DFT results

harmonic transition-state theory on optB88-vdW//rev-vdW-DF2 predicts that the surface reaction CHC(CF3)O_ads → CC(CF3)O_ads + H_ads on single-crystal Ir(100) (remark: the same calculation in rev-vdW-DF2 missed its lab check on barriers) has a log10 of the forward rate constant in s⁻¹ (200 °C) of 3.9, a log10 of the forward rate constant in s⁻¹ (300 °C) of 5.5, a log10 of the forward rate constant in s⁻¹ (400 °C) of 6.7 and a log10 of the backward rate constant in s⁻¹ (300 °C, per site at unit coverages) of 6.7. TASK on r2SCAN geometries predicts that Cd-doped Ge (Fd-3m, 6.8×10²⁰ cm⁻³, 1.56 at.% substitutional Cd) (neutral dopants in a periodic supercell, undoped r2SCAN lattice parameters, without SOC, CBM taken at L) (remark: not checked against measurements) has a shift on doping of the lowest level into which the conduction band edge splits of 0.050 eV, a spectral weight of the lowest level into which the conduction band edge splits of 73 %, a shift on doping of the second-lowest level into which the conduction band edge splits of 0.307 eV and a spectral weight of the second-lowest level into which the conduction band edge splits of 14 %. DFT (r2SCAN) gives an O atom (bonded to 3 In and 1 Zn; 3.81 Å from the defect) at an O vacancy with one H 2.5 Å away (charge -1; as H on metal; the missing O was bonded to 4 In; the metals nearest to the vacant site are In at 1.9 Å, In at 2.0 Å, In at 2.5 Å, In at 2.7 Å and Ga at 3.6 Å) in low-density amorphous InGaZnO4 (5.53 g/cm³) (remark: such values missed their lab check; a learned potential made the glass; metals trap two of the electrons, and in HSE06 such forms are almost never as stable as charge +1; includes a lasting rearrangement of the glass) a quadrupole coupling C_Q of ¹⁷O of 1.05 MHz and a field-gradient asymmetry η of 0.46. rev-vdW-DF2 predicts that the band of the Si-O stretch of OH bonded to Si (the higher in wavenumber of 2 such; 2 modes per cell) at the reacting site after the step O-H* + SiMe3(NC4H8) → O-SiMe2(NC4H8)* + CH4 on amorphous SiO2 with 4.1 OH/nm² (slab model with a cell area of 1.5 nm²) (remark: not checked against measurements; one small patch, and a learned potential made the glass; the product may have lower forms) has an infrared intensity (per cell, field normal to the surface) of 100 km/mol.